Calculated properties

At the HSE level, Ag4Co (Ibam, no. 72) (remark: doubtful: it includes the strain energy of another functional's geometry) shows a formation energy of 0.2 eV per atom.
At the LDA level, Na3TaSe4 (I-42m, no. 121) shows a formation energy of -0.9 eV per atom.